| crystal | symmetry | theory | result |
|---|---|---|---|
| weberite-type O₇Sm₃Ta | C222₁, No. 20 | r²SCAN | effective static dielectric constant seen by a point charge 23.2 |
| tetragonal Au₂Y | I4/mmm, No. 139 | r2SCAN+rVV10 | calculated Eg 0.0 eV |